First-principles data

r2SCAN+rVV10 run on adsorbed acetic acid on the bare (0001) surface of ruthenium, associative (non-dissociative) adsorption at 0.99 nm⁻² finished: shortest O-Ru bond length between adsorbate and surface = 2.15 Å, largest-magnitude change in C-O bond length on adsorption (signed) = -0.048 Å, largest-magnitude change in O-H bond length on adsorption (signed) = 0.038 Å, largest change in d(C–C) from the free to the adsorbed molecule = -0.008 Å
r2SCAN+rVV10 run on Hf(MeCp)2Me(OMe) adsorbed on bare RuO2(110), associative (non-dissociative) adsorption at 0.85 nm⁻² (remark: partly dissociated, with a bond stretched by over 18%; the slab's magnetism is unchecked; the slab's magnetism is probably much exaggerated; at best metastable, as a reacted form is lower in r2SCAN+rVV10; a bond of the surface opens) finished: shortest O-Ru bond length between adsorbate and surface = 2.20 Å, shortest Hf-O bond length between adsorbate and surface = 2.15 Å, shortest C-O bond length between adsorbate and surface = 1.44 Å, largest-magnitude change in Hf-C bond length on adsorption (signed) = 0.607 Å, largest-magnitude change in Hf-O bond length on adsorption (signed) = 0.090 Å, largest-magnitude change in C-O bond length on adsorption (signed) = 0.051 Å